Calculated properties

## alpha-aluminum oxide in R-3c, vacancy-zinc pair (VO–ZnAl), charge -1, atom: O with 3 Al at 1.81 to 1.91 Å and 1 Zn at 2.06 Å, 2.1 Å from the defect
HSE06 ΔSCF on r²SCAN geometries results
remark: such values missed their lab check
O 1s binding energy shift with respect to the pristine bulk: -1.00 eV

## amorphous oxide with a metal composition of In:Ga:Zn = 1:2:1, O atom (bonded to 2 Ga and 1 Zn; 3.15 Å from the defect) at interstitial H (charge +1; as a hydroxyl; nearest metals Ga at 2.4 Å, Ga at 2.4 Å, Ga at 2.7 Å, Ga at 2.8 Å and Ga at 3.2 Å)
LAK on r²SCAN geometries results
remark: such values missed their lab check; a learned potential made the glass; includes a lasting rearrangement of the glass
C_Q (e²qQ/h) of ¹⁷O: 2.72 MHz

## HZO in Pc, hydrogen-yttrium pair (H_i–Y_Hf), polar orthorhombic phase, Hf and Zr in alternate (001) planes, charge 0, C1 symmetry, local vibrational mode: the highest of 2, mainly a stretch of O-H
r²SCAN results
v = 0 → 1 transition wavenumber in this mode's one-dimensional anharmonic potential: 3403 cm-1
anharmonic v = 0 → 2 transition wavenumber: 6614 cm-1
anharmonically corrected fundamental band position after H-to-D exchange: 2511 cm-1
anharmonic H/D frequency ratio: 1.355
relative anharmonic correction to the harmonic frequency: -5.1 %

## amorphous oxide with a metal composition of In:Ga:Zn = 1:3:2, Ga atom (bonded to 4 O at 1.85 to 2.00 Å), pristine, quenched model 2
LAK on r²SCAN geometries results
remark: such values missed their lab check; a learned potential made the glass
NQCC C_Q for Ga-71: 23.4 MHz

## gas-phase reaction e + Mo(CO)(PF3) → PF3⁺ + Mo(CO) + 2e
B2GP-PLYP-D3(BJ)//ωB97X-D3(BJ) results
remark: not checked against measurements; a ground state's spin is unsure
thermodynamic threshold (T = 0 K): 13.20 eV

## Be5Pd in F-43m, relaxed using the r2SCAN functional
r²SCAN with spin–orbit coupling + Boltzmann transport with a constant relaxation time results
remark: the same calculation in r2SCAN missed its lab check on Hall coefficients for a constant mean free path
ordinary Hall effect (OHE) coefficient at 295 K (weak field, negative for electrons): 20.4 ×10⁻¹⁰ m³/C

## monoclinic hafnia in P21/c, silver at the hafnium position (AgHf), spin magnetic moments of 1 and 0 μB in charge states -2 and -3, respectively
HSE06 results
remark: such values missed their lab check
energy released on relaxing charge state -2 from the equilibrium geometry of charge state -3 to its own: 1.11 eV
Huang–Rhys factor for lattice relaxation after the charge-state change -3 → -2, evaluated in charge state -2: 46
1D effective phonon energy ħΩ, charge -2, -2/-3 CCD: 19 meV
energy released on relaxing charge state -3 from the equilibrium geometry of charge state -2 to its own: 1.27 eV
Huang–Rhys factor for lattice relaxation after the charge-state change -2 → -3, evaluated in charge state -3: 54
1D effective phonon energy ħΩ, charge -3, -2/-3 CCD: 19 meV

## native oxide of tungsten, modeled as amorphous WO3 with 4.1 OH per nm², tetraisopropoxohafnium adsorbed, 1.46 nm² slab cell, gas phase at 10 Pa
transition-state theory on ωB97M-V//r²SCAN+rVV10 results
remark: not checked against measurements; one patch of a glass that a learned potential made
base-10 logarithm of the equilibrium fractional coverage of the intact adsorbate at 250 °C, without reactions: 0.0

## antipolar Pbca phase of HfO2 with Ba substituted on 6.25% of the cation sites and 3.12% of the O sites vacant for charge compensation, no applied stress, one SQS realization with cell contents Hf30Ba2O62
PBEsol results
remark: not checked against measurements
minimum pseudocubic lattice parameter: 4.990 Å
intermediate pseudocubic lattice constant: 5.108 Å
longest pseudocubic lattice parameter: 5.263 Å

## wz-AlN:In,Gd with 16.7% In and 16.7% Gd as percentages of all cation sites, no applied stress, one SQS realization with cell contents Al32In8Gd8N48
HSE06 results
remark: the same calculation in r2SCAN+rVV10 missed its lab check
ε_∞ perpendicular to c: 4.99
high-frequency dielectric constant parallel to the c axis: 5.13

## HF attack on cyclic SiF2O(SiH2O) (a molecular model of strained SiO2) in aqueous solution with cleavage of the Si–O bond at SiF2-O, 3 additional explicit H₂O, etchant at 1 mol L⁻¹, associative reaction path
ωB97M-V/SMD//B3LYP-D4 results
remark: this method missed its lab check; no saddle was found, so a constrained structure stands in for it
ΔE_elec of TS1 (Si–O formation, 2 H transfers) vs. separated reactants: -15.4 kJ/mol

## an O vacancy near the interface of amorphous Al2O3 on amorphous InGa3Zn2O8, 1.7 Å into the amorphous InGa3Zn2O8 from interface 2, total charge 0, reaction: the O vacancy + H2 → 2 H on its cations
r²SCAN + harmonic transition-state theory results
remark: one path at one site in one model; more than one step, with one saddle converged; only H's modes are counted; no tunnelling; not checked against measurements
H/D KIE for the forward step at 125 °C: 3.7
H/D KIE for the forward step at 400 °C: 2.6
reverse H/D kinetic isotope effect at 125 °C: 2.5
reverse H/D kinetic isotope effect at 400 °C: 1.8

## Hf in P63/mmc, I2 stacking fault on (0001), under 2% tensile biaxial strain in the plane
LDA on r²SCAN geometries results
remark: not checked against measurements
fault energy per unit area: 358 mJ/m²

## reaction of HF with Ge(SiH3)(OH)2–SiH3 (model compound for SiGe) that cleaves the Ge–Si linkage in aqueous solution, 3 additional explicit H₂O, etchant at 1 mol L⁻¹, associative reaction path
PBE0-D3(BJ)/SMD//B3LYP-D4 results
remark: this method missed its lab check; in ωB97M-V/SMD it lies below a neighboring minimum, so is no barrier from that side
Gibbs free energy of the first transition state (Ge-F bond formation and 2 H transfers) relative to the separated reactants at 25 °C: 42.9 kJ/mol
free energy of the third transition state (2 hydrogen transfers) relative to the isolated reactants at 25 °C: 131.1 kJ/mol

## protolytic elimination of HCl from Al(CH3)2Cl + H2O2 to form Al(CH3)2(OOH) in the gas phase
ωB97M-V//ωB97X-D3(BJ) results
enthalpy change of the reaction at 298 K: 16.8 kJ/mol
free enthalpy of reaction Δ_rG at 100 °C and 1 bar: 25.9 kJ/mol
free enthalpy of reaction Δ_rG at 200 °C and 1 bar: 28.1 kJ/mol
free enthalpy of reaction Δ_rG at 300 °C and 1 bar: 30.0 kJ/mol
free enthalpy of reaction Δ_rG at 400 °C and 1 bar: 31.8 kJ/mol

## gas-phase electron-impact dissociative ionization e + SnCl2(NH3) → SnCl2⁺ + NH3 + 2e
B2GP-PLYP-D3(BJ)//ωB97X-D3(BJ) results
remark: not checked against measurements
thermodynamic threshold (T = 0 K): 10.87 eV

## gas-phase electron-impact dissociative ionization e + RuF(CO)3 → Ru(CO)3⁺ + F + 2e
ωB97M-V//ωB97X-D3(BJ) results
remark: not checked against measurements
thermodynamic threshold (T = 0 K): 11.53 eV

## a-InGaZnO4 (cooling rate 3 K/ps), O atom (bonded to 2 In and 1 Ga; 2.95 Å from the defect) at an O vacancy (charge +2; the missing O was bonded to 1 In, 2 Ga and 1 Zn; nearest metals In at 2.2 Å, Zn at 2.4 Å, Ga at 2.5 Å, Ga at 2.8 Å and In at 3.1 Å)
LAK on r²SCAN geometries results
remark: such values missed their lab check; a learned potential made the glass
C_Q (e²qQ/h) of ¹⁷O: 2.61 MHz

## reaction star-C4* → CCC* + C* on Al/Ni-terminated NiAl(110), star-C4: three bare carbon atoms around a fourth
r²SCAN+rVV10//rev-vdW-DF2 results
remark: the same calculation in rev-vdW-DF2 missed its lab check
activation energy from the adsorbed reactant: 0.73 eV

## BuSH adsorbed on bare Mo(110), undissociated, 0.89 molecules/nm²
rev-vdW-DF2 results
remark: at best metastable, as a reacted form is lower in r2SCAN+rVV10
shortest bond from adsorbate S to surface Mo: 2.43 Å

## Si(100)-(2×1):H with one H bonded to each Si of every dimer, band of the bend of CH bonded to two C and Ru (mixed with the C-C stretch of CH bonded to two C and Ru; skeletal bend at CH bonded to two C and Ru; the highest in wavenumber of 6 such; 2 modes per cell) at the reacting site after the step Si-H* + RuCp2 → Si-Ru(C5H5)* + CpH, 1.2 nm² per periodic cell
rev-vdW-DF2 results
remark: the product may have lower forms
mean harmonic wavenumber weighted by IR intensity: 1392 cm-1

## Si-doped tetragonal HfO2 (P42/nmc, 12.5% cation substitution) with dopants sequentially filling adjacent cation planes perpendicular to the a axis of the polar phase, Hf28Si4O64 supercell, cell shape and volume relaxed to zero stress
r²SCAN results
remark: not checked against measurements; the tetragonal cell is distorted, and is tetragonal only on average
minimum pseudocubic lattice parameter: 5.055 Å
intermediate pseudocubic lattice constant: 5.081 Å
longest pseudocubic lattice parameter: 5.150 Å

## a-SiO2 surface at a coverage of 4.1 OH/nm², band of the N-C stretch of CH2 bonded to C and N (mixed with the rock of CH3 bonded to C; C-C stretch of CH3 bonded to C; one mode per cell) at the reacting site after the step O-H* + Hf(NEtMe)4 → O-Hf(NEtMe)3* + HNEtMe, 1.5 nm² per periodic cell
rev-vdW-DF2 results
remark: one small patch, and a learned potential made the glass; the product may have lower forms
avg. bond length (stretching bonds): 1.468 Å

## O vacancy near the interface of monoclinic-phase ZrO2(001) on an amorphous SiO2 layer, 2-coordinated site (all Si) in amorphous SiO2, 4.9 Å away from interface 1
TASK results
remark: one site in one model; the same calculation in HSE06 missed its lab check
effective U for charge state +1: -0.51 eV

## tetragonal (P42/nmc) HfO2 with Bi on 12.5% of the cation sites and compensating vacancies on 3.12% of the O sites, stress-free, one quasi-random Hf28Bi4O62 cell
HSE06 on r²SCAN+rVV10 geometries results
remark: the same calculation in r2SCAN+rVV10 missed its lab check; the tetragonal cell is distorted, and is tetragonal only on average
energy relative to the polar orthorhombic Pca2_1 phase: 2.6 meV per formula unit

## WS2/MoS2/WS2 trilayer with AbA CaC AcA stacking (bottom to top), sites labeled bottom to top, uppercase for anions and lowercase for cations, strained to the same lattice parameter
optB86b-vdW results
remark: not checked against measurements
energy of the valence band top measured from the vacuum level above: -5.469 eV
conduction band edge E_c relative to the vacuum level on the upper side: -4.345 eV

## the reaction 2 RuCl4(g) + 7/2 Si2H6(g) → Ru2Si3(s) + 4 SiCl2(g) + 21/2 H2(g)
r²SCAN+rVV10//rev-vdW-DF2 results
remark: this method missed its lab check, putting depositions too far uphill
electronic energy of reaction: -7.48 eV
Gibbs free energy change at 200 °C for gaseous reactants and products each at 1 bar: -12.80 eV
Gibbs free energy change at 300 °C for gaseous reactants and products each at 1 bar: -13.79 eV
Gibbs free energy change at 400 °C for gaseous reactants and products each at 1 bar: -14.79 eV

## thermal ALD of NbSi2 on Si-terminated NbSi2(10-12) from NbBr5, then SiH4, doses: 10 Pa for 2 s then 100 Pa for 10 s, with 5 s purges
a mean-field microkinetic model on optB88-vdW//rev-vdW-DF2 (worse than guessing on published processes) results
remark: this model missed its lab check; some by-products' volatility is assumed; saturation is unsure, as dense layers rebuild the surface; etching; that may be false, as this functional puts deposition too far uphill; the amount may depend on the film's assumed reach
net Nb gain per ALD cycle at a substrate temperature of 200 °C: -2.9 atoms/nm²
net Si gain per ALD cycle at a substrate temperature of 200 °C: -5.7 atoms/nm²
net Nb gain per ALD cycle at a substrate temperature of 300 °C: -5.0 atoms/nm²
net Si gain per ALD cycle at a substrate temperature of 300 °C: -10 atoms/nm²
net Nb gain per ALD cycle at a substrate temperature of 400 °C: -5.0 atoms/nm²
net Si gain per ALD cycle at a substrate temperature of 400 °C: -10 atoms/nm²

## wurtzite AlN in which Zn replaces 6.25% of the cations and 2.08% of the N sites are left vacant for charge compensation, zero external stress, single Al45Zn3N47 SQS cell, concerted ferroelectric switching via layered hexagonal geometry
r²SCAN+rVV10 results
switched charge density along c divided by two (P_s): 128.7 μC cm⁻²
mean anion travel with respect to the cation sublattice: 1.160 Å
effective charge per anion over the polarization reversal path: -2.98 e

## otherwise adsorbate-free Ge0.875Sn0.125(001) 2×1 surface, epitaxially strained to Ge (−1.9%), reaction H* + H* → H2(g) (recombinative desorption) at the two atoms of one dimer (Ge-H and Ge-H), in-plane supercell area 2.56 nm²
transition-state theory on HSE06-D3(BJ)//r²SCAN+rVV10 results
remark: r2SCAN+rVV10 missed its lab check on barriers; a higher saddle may lie on the way; one random arrangement of the alloy; other bonds change too; the surface rearranged as it relaxed
log k (base 10, s⁻¹), 300 °C: -2.8
log k (base 10, s⁻¹), 400 °C: -0.3
log k (base 10, s⁻¹), 500 °C: 1.5

## Al-terminated θ-CuAl2(110) with 8.0 H atoms per nm², deposited at random and annealed, mean of 2 samples, cut with its top layer 1.35 Å above the next (Al) layer, termination variant 1, 163 Å² surface cell
PBEsol + Boltzmann transport results
remark: the same calculation in r2SCAN missed its lab check on pure metals
surface diffuseness 1 − p (0 = fully specular): 0.807
⟨Δρ·d⟩ per surface, average over current directions, thick film: 10.07 μΩ cm nm
thickness-normalised excess resistivity Δρ·d for one surface of a thick film, current in the [001] direction: 9.30 μΩ cm nm
thickness-normalised excess resistivity Δρ·d for one surface of a thick film, current in the [1-10] direction: 10.84 μΩ cm nm

## an adlayer of atomic N on Rh(211), 1.07 nm² cell
RPBE//rev-vdW-DF2 results
remark: the surface itself rearranges; at best metastable in rev-vdW-DF2
mean reaction energy per adsorbate for forming the adlayer from N2(g), at 16.9 nm⁻²: 1.01 eV